formula; case; method; remark; formation energy at the energetically preferred site for a hydroxyl beside a pair of trapped electrons, net charge -1 [eV]
interstitial H in amorphous InGaZnO4 (cooled at 3 K/ps); 168-atom sample no. 8, Fermi level at the conduction band minimum, against ½H2; r²SCAN; "a learned potential made the glass; not checked against measurements; includes a lasting rearrangement of the glass"; 0.61